{"compound": "Cs2Ni3S4", "space_group": "P63/mmc", "method": "r2SCAN+rVV10", "net magnetization [Bohr magnetons per atom]": 0.00}
{"compound": "Cl1 Mn1", "space_group": "P6_3/mmc", "method": "r2SCAN+U", "mean atomic volume [Å3/atom]": 25.1}